Simulation summary

Calculations on rutile vanadium dioxide (P4_2/mnm) (uudd state) with WC (remark: doubtful: differences from other cells or methods may come from unequal k-meshes, smearings or other settings) yield a largest local magnetic moment (spin contribution) of 0.562 Bohr magnetons.
Calculations on In2Al6As7P (P3m1) with DFT (LDA) yield a conduction-band effective mass of 0.08 m_e.
With SG4, we obtain for C8H20Cl4Se2Sn (P2_1/c) (2 GPa) a conduction-band effective mass of 1.90 m_e.
With HSE06+D3(BJ), we obtain for C2N2Se3 (Pnma) a lowest optical-branch frequency at the BZ center (negative for an imaginary mode) of 29.26 cm⁻¹.
With DFT-r2SCAN, we obtain for SnPTe3 (Pm) (Pm configuration, 67% heteroatomic pairs) a density ρ of 5.639 g/cm3 and a mean nearest-neighbor separation of 2.771 Å. In experiments on SnPTe3 (phase not stated), the density is 6.18 g/cm³.
With PET-MAD-S 1.6+D3(BJ) (machine-learned potential), we obtain for ZrSnS4 (P-4m2) (uniaxial strain ε = -2% along [001]) a volume of 23.2 Å³ per atom.
With DFT-HSE06, we obtain for Au5Bi (P2/m) (remark: doubtful: it relaxed to a cell whose proportions differ from the given one's by over 8%) a volume of 19.5 Å³ per atom.
Calculations on Cu5Al2 (I4/mmm) (2.5 GPa) with DFT-PBEsol yield a volume of 12.0 Å³ per atom.
With DFT-PBEsol, we obtain for HfTe5 (hafnium pentatelluride) (Cmcm) (remark: doubtful: it includes the strain energy of another functional's geometry) a ΔHf of -0.41 eV/atom.
Calculations on CsRhS2 (R3m) with DD-r2SCANH yield a computed VBM–CBM gap of 2.14 eV.
Calculations on Na2LiAu3C6 (R32) with HSE06+BSE yield a median energy of optical transitions of 4.679 eV.
With DFT-r2SCAN, we obtain for SrGe3Te4 (Pm) a computed minimum vertical band gap of 0.697 eV.
With HISS, we obtain for CrB-type LaGa a computed VBM–CBM gap of 0.00 eV.
With DFT-r2SCAN, we obtain for Y2Mn3OsSi4 (P-4m2) a ΔHf of -0.70 eV/atom.
Calculations on C18H19I2FeN6O3S2 (Cc) with RS-DDH yield a magnetic moment per atom of 0.10 μB per atom.
Calculations on Ta2Pd (I4/mcm) with rVV10 yield a computed VBM–CBM gap of 0.00 eV.
With DFT-r2SCAN, we obtain for rock-salt cobalt mononitride a volume of 7.9 Å³ per atom.
With DFT-PBEsol, we obtain for cubic Laves phase YCo2 (Fd-3m) an average DOS within approximately ±0.2 eV of the Fermi level of 1.318 states/eV per atom, a spin polarization near EF of -42.95 % and a largest local magnetic moment (spin contribution) of 0.980 Bohr magnetons.
With MACE-MPA-0 (machine-learned potential), we obtain for NaPbMnH6 (F-43m) a bulk modulus K of 32 GPa.
With DFT-HSE06, we obtain for TaPd2Au (I4/mmm) (with the lattice vectors of TaPd2Cu) a Debye temperature from elastic constants of 347.5 K.
With PET-OMat-S (machine-learned potential), we obtain for Ti2Al3Ru3 (R-3m) a bulk modulus K of 153 GPa.
With DFT-PBEsol, we obtain for SnCo2SeS2 (C2/m) a bulk modulus K of 86 GPa.
Calculations on CuSnAs (R-3m) with r2SCAN+rVV10 yield a ΔHf of 0.06 eV/atom.
With mTASK, we obtain for Cd4ZnHgTe6 (P1) a computed VBM–CBM gap of 1.58 eV.